Simulation summary

diffusion of Bi within the plane of the Σ3 (111)/[1-10] symmetric tilt GB of FCC Cu; GGA-PBEsol (remark: the same calculation in r2SCAN missed its lab check); solute segregation energy from the preferred site in bulk copper (negative for binding): 0.02 eV
zinc diffusion along the CSL heterointerface of Cu(111) and O-terminated low-quartz SiO2(0001), 4:1 lattice match, 0° rotation, strains of 2.8% and 2.8% in SiO2; r²SCAN (remark: this method missed its lab check; an idealized interface); solute segregation energy from the preferred site in bulk copper (negative for binding): -0.42 eV
interfacial diffusion of Cl at the Cu(111)/Ru(0001) coincidence interface, domain matching at 13:12 surface unit cells, 16.1° twist, Ru carrying strains of -2.7% and -2.7%; RPBE (remark: the same calculation in r2SCAN missed its lab check; an idealized interface); solute segregation energy from the preferred site in bulk copper (negative for binding): -0.42 eV
Ag diffusion along the coincidence interface of Cu(111) with Ta-terminated trigonal Ta2N(0001), matched at 13:9 surface cells, rotated by 13.9°, Ta2N strained by -1.2% and -1.2%; r²SCAN (remark: this method missed its lab check; an idealized interface); solute segregation energy from the preferred site in bulk copper (negative for binding): -0.16 eV
in-plane C diffusion at the Cu(111)/TiN(111) coincidence interface (Ti-terminated TiN), 4:3 lattice match, 30° rotation, strains of -2.4% and -2.4% in TiN; RPBE (remark: the same calculation in r2SCAN missed its lab check; an idealized interface); solute segregation energy from the preferred site in bulk copper (negative for binding): -2.19 eV
Co diffusion along the coincidence interface of Cu(111) with two sheets of 2H-MoS2, 19:12 lattice match, 6.6° rotation, strains of -0.2% and -0.2% in MoS2; RPBE+D4 (remark: the same calculation in r2SCAN missed its lab check; an idealized interface); solute segregation energy from the preferred site in bulk copper (negative for binding): -0.23 eV